{"formula": "cubic ZnTe", "sg": "F-43m, no. 216", "case": "H incorporated on the Te sublattice, at the chemical-potential limit giving the lowest formation energy, Δμ(H) = -0.71 eV, Δμ(Te) = -1.07 eV (elemental references)", "xc": "r²SCAN+rVV10 with HSE06 band edges", "remark": "not checked against measurements", "charge-state +1 formation energy (EF at the VB maximum) [eV]": 1.71, "charge-state 0 formation energy (EF at the VB maximum) [eV]": 3.52, "charge-state -1 formation energy (EF at the VB maximum) [eV]": 4.31, "charge-state -2 formation energy (EF at the VB maximum) [eV]": 6.06, "energy of defect formation with the Fermi level at the gap centre [eV]": 2.87}
{"formula": "the gas-phase dissociation Nb(NH2)3 → Nb(NH2)2 + NH2", "xc": "CCSD(T)//ωB97X-D3(BJ)", "remark": "not checked against measurements", "0 K bond dissociation energy [eV]": 3.93}